Q: What does r2SCAN give for Nb2Si2V [P4/mbm]?
A: The length of lattice vector a is 6.506 angstrom, the c-axis lattice parameter is 3.538 angstrom, the theoretical density is 6.495 g/cm3, the ⟨dNN⟩ is 2.484 angstrom and the minimum interatomic distance is 2.397 angstrom.

Q: What does optB88-vdW give for SrGeF6 [R-3m]?
A: The second-order elastic constant C33 is 165.9 GPa, the second-order elastic constant C44 is 26.15 GPa, the Voigt-Reuss-Hill Poisson ratio ν_VRH is 0.326, the polycrystalline longitudinal elastic wave velocity vl is 4.816 km/s, the vt (polycrystal) is 2.446 km/s and the Debye temperature from elastic constants is 349.6 K.

Q: What does PBEsol give for As2CuNiSr2 [P-6m2] (remark: doubtful)?
A: The electronic density of states near the Fermi level (within about 0.4 eV) is 0.389 states/eV per atom.

Task: estimate the r2SCAN result for a (0001) slab of AlAu [P63/mcm] (9.5 Å film).
Answer: ⟨dNN⟩ 2.544 angstrom, distance between the top and bottom atomic planes of the slab 7.143 angstrom and minimum interatomic distance 2.532 angstrom

Q: What does r2SCAN give for a neutral Ca vacancy in Ca2YAu3 [Cmmm] (24-atom cell) (remark: doubtful: the result may have an error that comes from the set-up or the analysis)?
A: The average outward relaxation of the first-neighbor shell around the defect is 0.033 angstrom.

Q: What does r2SCAN-L give for Cu2MoPt3 [P4/mmm] (remark: doubtful: it includes the strain energy of another functional's geometry)?
A: The formation energy per atom is -0.2 eV per atom.

Q: What does PET-OMat-S (machine-learned potential) give for Co7Mn3 [P4/mmm] (remark: not the ground state)?
A: The frequency of the lowest Γ-point optical mode (negative values denote imaginary frequencies) is 78.00 1/cm.

Q: What does r2SCAN give for Bi incorporated on the Te sublattice (BiTe) (site 2 of 4) in BaCu6SeTe6 [P2] (16.7% Bi)?
A: The length of lattice vector a is 7.000 angstrom, the unit-cell edge length b is 6.983 angstrom, the c-axis lattice parameter is 6.992 angstrom, the mean distance between the dopant and its 3 nearest neighbours is 2.722 angstrom and the volumetric strain based on volume per atom is 0.260 %.